First-principles data

B2GP-PLYP-D3(BJ)//ωB97X-D3(BJ) predicts that gaseous Rh(EtCp)(CO) (name: carbonyl(ethylcyclopentadienyl)rhodium) (remark: not checked against measurements; lacks the spin-orbit correction) has a VDE (anion) of 2.11 eV.